Calculated properties

crystal  space group  system  functional  remark  ω_max(Γ) [cm⁻¹]
monoclinic K₂Li₂ZrSe₄  C2/m, #12  -  DFT-PBEsol  without LO-TO splitting  421
ReB2  R-3m  +1.6% biaxial strain in the (10-10) plane, other dimensions held  DFT-r2SCAN  without LO-TO splitting  845
BaAl2Se2Te2  Cccm  -1% uniaxial strain along [100]  DFT-r2SCAN  without LO-TO splitting  406
rhombohedral Be₂Zn₃Se₄Te  R3m, #160  -1% biaxial strain in the (11-20) plane  DFT-PBEsol  without LO-TO splitting  551